First-principles data

HSE06-D3(BJ)//r²SCAN+rVV10 predicts that the reaction Ga(CH3)2* → GaCH3* + CH3(g) (desorption of a radical) at a surface As atom on otherwise bare GaAs(110) (1.35 nm² surface cell) (remark: not checked against measurements; includes a rearrangement of the surface) has a desorption energy of 2.89 eV.
HSE06-D3(BJ)//r²SCAN+rVV10 gives the reaction NH2* → NH2(g) (desorption of a radical) at a surface Si atom on 4H-SiC(0001) with H on all other sites (H on an adjacent Si, 0.98 nm² surface cell) (remark: not checked against measurements) a desorption energy of 4.73 eV.
r²SCAN+rVV10 predicts that the reaction Cl* → Cl(g) (desorption of a radical) at a surface In atom on otherwise clean InP(001)-2×4 with mixed dimers (a neighbouring P bears nothing, 2.77 nm² cell) (remark: not checked against measurements) has a desorption energy of 2.81 eV.